Simulation summary

pristine m-WO3(001), ordered monolayer of the carboxylic acid C8H8O2 (R-COOH → RCOO* + H*, R = benzyl, H* on a surface anion), 1.84 molecules/nm², 1 per cell by optB88-vdW on rev-vdW-DF2 geometries (remark: this kind of calculation missed its lab check; such changes were mostly too negative; protons moved, so the layer isn't quite the equation's product) → change in work function on coating (the step in the vacuum level, with no band bending) -1.28 eV
α-quartz SiO2(0001) with 9.7 geminal silanols per nm², after 9.7 exchanges per nm² of OH for F, one impact of a neutral 25 eV Ar atom, incident along the normal, on a line that passes 1.19 Å from F 1.3 Å above the top and 1.39 Å from Si at the top, slab at 0 K, at the moment of the greatest force on the projectile by r2SCAN+rVV10 on r2SCAN geometries (remark: not checked against measurements; one trajectory, not a mean) → potential energy (relative to the slab at rest and the projectile far away) 4.99 eV
m-ZrO2, N substituting for O next to Ga substituting for Zr, charge +3, spin 1/2, on the O site with 3 Zr at a mean 2.09 Å, about C1 symmetry, nucleus: Ga with 4 O at 1.86 to 1.97 Å and 1 N at 1.94 Å, part of the defect, 1.94 Å from the atom with the most spin by HSE06 (remark: the isotropic part lacks core polarization) → principal ⁶⁹Ga hyperfine value (smallest in size) 87.2 MHz, principal ⁶⁹Ga hyperfine value (middle in size) 87.9 MHz, principal ⁶⁹Ga hyperfine value (largest in size) 122 MHz
4H-SiC, N interstitial next to Ti substituting for Si, 4H polytype, charge 0, Cs symmetry, local vibrational mode: the 2nd highest of 2, mostly of atoms other than the defect's N, in a phonon gap by r²SCAN (remark: its lab check passed, but had no case like this) → isotope shift of the harmonic wavenumber (¹⁵N in place of ¹⁴N at the defect's N) -1.7 cm-1, isotope shift of the harmonic wavenumber (¹³C in place of ¹²C at a C 1.34 Å from the defect's N) -14.2 cm-1
freestanding (101)-oriented HfO2 thin film 5 cation layers thick, cut from the ferroelectric orthorhombic Pca2_1 phase, bulk polarization along c, pristine surfaces by HSE06 on r2SCAN+rVV10 geometries (remark: not checked against measurements; it may have no barrier to the lower form; only metastable; the k-mesh can miss a band edge) → electron affinity (polarization's positive face) 1.43 eV, electron affinity (polarization's negative face) 3.16 eV
diamond-cubic Ge (space group No. 227), substitutional Sb next to substitutional Al, at the measured lattice, charge 0, atom: Ge with 1 Al at 2.43 Å and 3 Ge at 2.44 Å, 2.4 Å from the defect by PBEsol ΔSCF on r2SCAN geometries (remark: such values missed their lab check; one k-point can split like atoms by about 0.3 eV) → core-level Ge 2p binding-energy shift (relative to the perfect crystal) -0.34 eV
RuO4 adsorbed on silicon (100)-(2×1) terminated with one F per dimer atom, coverage 0.85 per nm², reacted: split into RuO2 (on Si) and 2 × O (on Si), 2 Ru-O bonds opened by r2SCAN+rVV10 (remark: not checked against measurements; other products may be lower) → reactive adsorption energy from the gas (negative if exothermic) -7.71 eV
bare InP(110), band of the In-Cl stretch of Cl bonded to In (one mode per cell) at the reacting site after the step MoO2Cl2 → MoO2Cl* + Cl*, 1.5 nm² cell by GGA-PBEsol (remark: not checked against measurements; the product may have lower forms) → infrared intensity (per cell, field normal to the surface) 5.4 km/mol
a shorted capacitor of wurtzite Al0.67Sc0.33N (0001) between W(110) electrodes, 8 cation planes thick, ordered alloy with zigzag chains of the rarer cation, bcc W strained to fit the film, abrupt single-domain model, with 1 N added for each outermost cation at its top interface, polarized toward the top interface by PBEsol on r2SCAN+rVV10 geometries (remark: not checked against measurements) → shift of the top interface's electron barrier from the stoichiometric interface's 0.40 eV
gaseous SnH3Br, name: bromotrihydridotin by G0W0@ωB97X-D3(BJ)//ωB97X-D3(BJ) → binding energy of occupied level 1 (counted from the highest, with levels of like energy grouped) 10.6 eV
germanium (space group Fd-3m) substitutionally doped with cadmium to 6.8×10²⁰ atoms/cm³ (1.56 atomic percent), periodic neutral impurities, r2SCAN lattice of the undoped host, spin-orbit coupling neglected, conduction band minimum taken at the L point by TASK on r2SCAN geometries (remark: not checked against measurements) → shift on doping of the lowest level into which the valence band edge splits -0.719 eV, spectral weight of the lowest level into which the valence band edge splits 18 %, shift on doping of the second-lowest level into which the valence band edge splits 0.304 eV, spectral weight of the second-lowest level into which the valence band edge splits 80 %
rutile GeO2 (space group No. 136), N substituting for O, total spin moment of 0 μB in the +3 charge state and 1 μB in the +2 charge state by HISS (remark: it has rearranged away from the named sites; one charge is never the lowest (negative U); the same atoms are lower as another defect) → mass-weighted displacement ΔQ between the charge states (+3/+2) 5.35 amu^½ Å, largest displacement of an atom between the charge states (+3/+2) 0.68 Å
amorphous indium gallium zinc oxide with an atomic ratio of In:Ga:Zn = 1:1:4, O atom (bonded to 2 In and 2 Zn; 2.72 Å from the defect) at an O vacancy (charge +2; the missing O was bonded to 1 In and 2 Zn; nearest metals Zn at 1.9 Å, Zn at 2.2 Å, Zn at 2.6 Å, In at 3.0 Å and In at 3.4 Å) by LAK on r2SCAN geometries (remark: such values missed their lab check; a learned potential made the glass) → quadrupole coupling C_Q of ¹⁷O 2.73 MHz
reaction Ru(CH2CHCH2)2(cod)* → Ru(CH2CHCH2)2* + cod* on Ru(0001) precovered with 7.5 CO per nm², 1.59 nm² cell, cod: 1,5-cyclooctadiene by harmonic transition-state theory on optB88-vdW//rev-vdW-DF2 (remark: the same calculation in rev-vdW-DF2 missed its lab check on clean surfaces' barriers; only an estimate, as no saddle converged; may be too fast, as any rise to the separated fragments isn't counted) → log10 of the forward rate constant in s⁻¹ (200 °C) -11.6, log10 of the forward rate constant in s⁻¹ (300 °C) -7.1, log10 of the forward rate constant in s⁻¹ (400 °C) -3.9, log10 of the reaction probability per collision from the gas (300 °C, if the layer doesn't block it) -9.6
reaction IrCp(CO)2* + H* → Ir(CO)2* + CpH* on Ir(211) precovered with 5.5 H per nm², supercell area of 1.82 nm² by RPBE//rev-vdW-DF2 (remark: an adsorbate's ring lies on the surface, and has nearly left its metal; the barrier may be too low, as DFT didn't follow the whole path; only an estimate, as no saddle converged) → activation barrier from the separately adsorbed reactants 1.10 eV
wurtzite ZnO (space group No. 186), Zn-site vacancy next to Ag substituting for Zn, charge -2, spin 1/2, about Cs symmetry, nucleus: O with 4 Zn at 1.95 to 1.98 Å, 4.75 Å from the atom with the most spin, mean of 2 alike by HSE06 → quadrupole coupling eQVzz/h of ¹⁷O 0.53 MHz, field-gradient asymmetry η 0.53, net spin on the atom (in its Voronoi cell) 0.007 electrons, net p spin on the atom (in its PAW sphere) 0.007 electrons